compound & theory & remark & Schottky barrier height for electrons [eV] & Schottky barrier height for holes [eV] \\
\hline
Pnma NiSi(001) on Pnma BaCl2(100) & r2SCAN+rVV10 with HSE06 band edges & this method failed a lab check: a barrier's change between two metals on one substrate & 2.05 & 4.20 \\